Within HSE06, tetragonal bismuth titanate (5 GPa) (remark: doubtful: the result may have an error that comes from the set-up or the analysis) is found to have a median optical transition energy E_med of 7.508 eV.
In4S2Se3Te in Pm (at 4.5 GPa) was studied in HLE17, where its median optical transition energy E_med equals 4.116 eV.